[HSE06 on r2SCAN geometries] AlN (P63mc), Ca on Al's site at the threading edge (a-type) dislocation, Burgers vector 1/3⟨11-20⟩, line along [0001], glide plane (1-100), core structure: 4 ring, one defect per 10.0 Å of line (remark: not checked against measurements): most stable charge state (at the core, Fermi level at mid-gap) = -1 e, most stable charge state (in the bulk, Fermi level at mid-gap) = -1 e, transition level above the bulk valence band (+1/0, at the core) = 0.55 eV, transition level above the bulk valence band (0/-1, at the core) = 1.01 eV, transition level above the bulk valence band (+1/0, in the bulk) = 0.37 eV, transition level above the bulk valence band (0/-1, in the bulk) = 0.99 eV
[r2SCAN on r2SCAN+rVV10 geometries] GaN(0001) with H2O adsorbed on a quarter of the first-layer Ga atoms and OH on all the others, C atom (in C5H16NSi, which has no bond to the surface; bonded to 3 H and N; one of 2 alike) of reacted SiMe3(NMe2) (turned into C5H16NSi (with H from the slab, with no bond to the surface)), adsorbed at a surface density of 0.95 × 10¹⁴ per cm² (remark: the slab has an unscreened polarization field; the surface is metastable, as it has a lower form; other products may be lower): Bader charge of C (ground state) = 0.24 e, Bader charge of C (with the core hole, counting its charge) = -0.81 e, adsorbate's gain of Bader electrons with the core hole (which overstates the charge transfer) = 0.10, range of the initial-state C 1s shifts over the like atoms (highest less lowest) = 0.09 eV
[r2SCAN ΔSCF on r2SCAN+rVV10 geometries] CoSi2(111) without adsorbates, its outer trilayer consisting of one Co plane between two Si planes, surface Si atom (bonded to 3 Co and 2 Si, and to Cl of the adsorbate; 0.1 Å below the adsorbate-free surface's top heavy atom; one of 2 alike) beside intact adsorbed WOCl4, adsorbed at a surface density of 0.91 × 10¹⁴ per cm² (remark: its lab check passed, but had no case like this; partly dissociated, with a bond stretched by over 18%; at best metastable, as a reacted form is lower): core-level Si 2p3/2 binding energy (from the Fermi level, calibrated to one measured line) = 99.37 eV, core-level Si 2p3/2 binding-energy shift (relative to the substrate's own line) = -0.02 eV, initial-state part of the Si 2p3/2 shift (relative to the substrate's own line) = 0.18 eV, final-state (screening) part of the Si 2p3/2 shift (relative to the substrate's own line) = -0.20 eV
[PBEsol + harmonic transition-state theory on rescaled r2SCAN geometries and vibrations] Ti3SiC2 (P63/mmc), H migration by the interstitial mechanism, no tunneling, in the slowest direction, along [001] (remark: not checked against measurements): log10 of the diffusivity in m²/s (100 °C) = -24.3, log10 of the diffusivity in m²/s (400 °C) = -16.0, log10 of the diffusivity in m²/s (800 °C) = -12.2, activation energy of diffusion (Arrhenius slope at 400 °C) = 1.36 eV, log10 of the diffusion prefactor D0 in m²/s (400 °C) = -5.7
[BEEF-vdW on rescaled rev-vdW-DF2 geometries] subsurface P migration toward the (111) surface of Ir, areal density 1.7 P nm⁻², outward hop from the lowest-energy site between 2.15 and 4.3 Å deep to the lowest-energy on-surface site (remark: not checked against measurements; a host atom moved far off its site; a lower minimum on the inner side makes the barrier from there higher; the saddle leads to a state with a displaced host atom; not the effective barrier, as the route passes a lower minimum that would trap the atom): energy of the saddle point relative to the starting site (without zero-point energy) = 0.54 eV
[r2SCAN with semicore states] amorphous InGaZnO_x (In/Ga/Zn molar ratio 10/1/1), In atom (bonded to 5 O at 2.08 to 2.17 Å), quenched sample no. 7, free of defects (remark: such values missed their lab check, which had only other elements; a learned potential made the glass): quadrupole coupling C_Q of ¹¹⁵In = 176 MHz
[r2SCAN] amorphous In-Ga-Zn oxide (In:Ga:Zn = 2:1:1), In atom (bonded to 6 O; to 5 O without the defect; 3.64 Å from the defect) at an O vacancy with one H 2.6 Å away (charge -1; as H on metal; the missing O was bonded to 1 In, 1 Ga and 2 Zn; the metals nearest to the vacant site are Ga at 1.6 Å, In at 1.7 Å, Zn at 2.2 Å, Zn at 2.3 Å and Zn at 3.6 Å) (remark: not checked against measurements; a learned potential made the glass; metals trap two of the electrons, and in HSE06 such forms are almost never as stable as charge +1; without the cell's charged background, about 0.2 eV higher per unit of positive charge; with the core hole its sign may differ): initial-state In 1s binding-energy shift (relative to its element's mean in the defect-free film) = 0.07 eV, initial-state In 1s binding-energy shift (relative to the same atom without the defect) = -0.17 eV
[DD-PBE0 on HSE06 geometries] alpha-Al2O3, C–Mg complex (C_Al–Mg_Al), charge -1, spin 1/2, about C1 symmetry, nucleus: Al with 6 O at 1.82 to 2.12 Å, 3.18 Å from the atom with the most spin: quadrupole coupling eQVzz/h of ²⁷Al = 5.51 MHz, net spin on the atom (in its Voronoi cell) = 0.009 electrons